DFT results

Measurements on unstrained SrTiO3 (Pm-3m) find a smallest direct gap of 3.74 eV (photoelectrolysis quantum efficiency). cubic STO (+1% biaxial strain in the (001) plane) was studied in hybrid DFT (HSE06), where its computed smallest direct gap equals 3.631 eV.

Within DFT-PBEsol, YCuOTe (space group No. 25) is found to have a density of 6.041 g/cm³, a mean distance to the nearest neighbour of 2.264 Å, a lattice constant a of 3.997 Å, a lattice constant b of 4.313 Å, a lattice constant c of 4.721 Å and a mean distance from the Y site to its 2 nearest neighbours of 2.163 Å.